Computed values

r2SCAN+rVV10 predicts that LaAcTh10 [P3m1] (no spin) has a density of 11.42 g/cm³, a cohesive energy of 5.94 eV/atom and a states at Fermi level of 1.204 per eV per atom.
r2SCAN gives hexagonal Y2B2Br [#187] a density of 5.56 g/cm³, a cohesive energy of 5.32 eV/atom and a states at Fermi level of 0.323 per eV per atom.
r2SCAN predicts that orthorhombic SmErRh2Ga4 [#38] has a density of 9.17 g/cm³ and a states at Fermi level of 0.62 per eV per atom.
r2SCAN+rVV10 gives TlPbCuO2 [P21/m] a density of 8.17 g/cm³ and a cohesive energy of 3.83 eV/atom.
r2SCAN gives hexagonal NaBaAl4O6N [#186] a density of 3.88 g/cm³ and a cohesive energy of 5.92 eV/atom.
r2SCAN predicts that orthorhombic ZrGe [#62] has a density of 7.23 g/cm³, an energy above competing phases of -28 meV/atom, a cohesive energy of 5.65 eV/atom and a states at Fermi level of 0.17 per eV per atom.
r2SCAN gives orthorhombic La2YGaO6 [#36] a density of 5.91 g/cm³, an energy above competing phases of 18 meV/atom and a cohesive energy of 6.55 eV/atom.
r2SCAN predicts that orthorhombic Rb2ZnSi2O6 [#20] has a density of 3.88 g/cm³, an energy above competing phases of -25 meV/atom and a cohesive energy of 5.24 eV/atom.
optB86b-vdW predicts that trigonal Ca2Ga2Se2S3 [#164] has a density of 3.61 g/cm³ and an energy above competing phases of 29 meV/atom.
r2SCAN+rVV10 gives hexagonal NaSnN [#186] a density of 4.96 g/cm³, an energy above competing phases of 18 meV/atom and a cohesive energy of 3.34 eV/atom.
r2SCAN gives rhombohedral KB3Cl3 [#148] a density of 1.76 g/cm³, an energy above competing phases of 204 meV/atom and a cohesive energy of 4.30 eV/atom.
r2SCAN+rVV10 gives rhombohedral InAcI [#166] a density of 6.63 g/cm³ and a cohesive energy of 3.85 eV/atom.
r2SCAN gives triclinic Ba2V2O7 [#2] a density of 4.50 g/cm³, an energy above competing phases of -19 meV/atom and a cohesive energy of 6.08 eV/atom.
r2SCAN predicts that Ca2ZnGe2O7 [P-421m] has a density of 4.10 g/cm³, an energy above competing phases of 29 meV/atom and a cohesive energy of 5.13 eV/atom.
r2SCAN+rVV10 gives hexagonal BaPd2 [#191] (no spin) a density of 7.63 g/cm³, a cohesive energy of 4.17 eV/atom and a states at Fermi level of 0.179 per eV per atom.
r2SCAN+rVV10 predicts that hexagonal LaZn3P3 [#194] has a density of 5.02 g/cm³, an energy above competing phases of 14 meV/atom and a cohesive energy of 3.59 eV/atom.
BEEF-vdW predicts that Al3BO6 [Pnma] has a density of 3.65 g/cm³.
r2SCAN gives Ba2PtH6 [I4/mmm] a density of 5.90 g/cm³, an energy above competing phases of 81 meV/atom and a cohesive energy of 3.23 eV/atom.
r2SCAN+rVV10 predicts that Ba4AuGaSn2 [Amm2] has a density of 5.96 g/cm³, an energy above competing phases of 98 meV/atom, a cohesive energy of 3.53 eV/atom and a states at Fermi level of 0.74 per eV per atom.
r2SCAN gives KY2AgS4 [R3m] a density of 3.82 g/cm³, an energy above competing phases of 11 meV/atom and a cohesive energy of 4.84 eV/atom.
r2SCAN gives Hf2Nb3C4 [C2/m] a density of 9.76 g/cm³, a cohesive energy of 7.77 eV/atom and a states at Fermi level of 0.32 per eV per atom.
r2SCAN gives tetragonal B4CO4 [#82] a density of 3.30 g/cm³, an energy above competing phases of 77 meV/atom and a cohesive energy of 6.70 eV/atom.
PBE gives hexagonal YAuGe [#186] a density of 9.35 g/cm³, an energy above competing phases of -82 meV/atom, a cohesive energy of 4.51 eV/atom and a states at Fermi level of 0.15 per eV per atom.
PBE gives LuRu [Pm-3m] a density of 12.32 g/cm³, a cohesive energy of 5.84 eV/atom and a states at Fermi level of 1.09 per eV per atom.
As measured, LaB6 (Pm-3m) has a density of 4.73 g/cm³ and a cohesive energy of 6.249 eV per atom (atomisation enthalpy at 298 K, laser-induced fluorescence). PBE predicts that LaB6 [Pm-3m] has a density of 4.72 g/cm³, a cohesive energy of 6.52 eV/atom and a states at Fermi level of 0.12 per eV per atom.
PBE predicts that 1T-VS2 has a density of 3.20 g/cm³, an energy above competing phases of 15 meV/atom, a cohesive energy of 4.71 eV/atom and a states at Fermi level of 0.49 per eV per atom.
Experimentally, K2MgF4 (I4/mmm) has a density of 2.88 g/cm³ (pycnometry). r2SCAN predicts that K2MgF4 [I4/mmm] has a density of 2.88 g/cm³, an energy above competing phases of -3 meV/atom and a cohesive energy of 4.39 eV/atom.
r2SCAN gives Li3Pd2H3 [I4/mmm] a density of 4.97 g/cm³, an energy above competing phases of 17 meV/atom, a cohesive energy of 2.92 eV/atom and a states at Fermi level of 0.13 per eV per atom.
r2SCAN gives orthorhombic Y2NiIn [#63] a density of 6.17 g/cm³, an energy above competing phases of 37 meV/atom, a cohesive energy of 4.32 eV/atom and a states at Fermi level of 0.52 per eV per atom.
In the lab, GaAsO4 (hexagonal, P3121) shows a density of 4.2 g/cm³ (calculated from X-ray cell). r2SCAN+rVV10 predicts that tetragonal GaAsO4 [#82] has a density of 3.70 g/cm³ and a cohesive energy of 4.57 eV/atom.
r2SCAN+rVV10 predicts that trigonal Nb2CSe2 [#164] has a density of 6.80 g/cm³, an energy above competing phases of -49 meV/atom, a cohesive energy of 6.26 eV/atom and a states at Fermi level of 0.19 per eV per atom.
In experiments on NaH (Fm-3m), the cohesive energy is 91.8 kcal/mol (298 K). In experiments on NaH (rock-salt, Fm-3m), the density is 1.396 g/cm³. r2SCAN gives hexagonal NaH [#194] a density of 1.43 g/cm³, an energy above competing phases of 58 meV/atom and a cohesive energy of 1.94 eV/atom.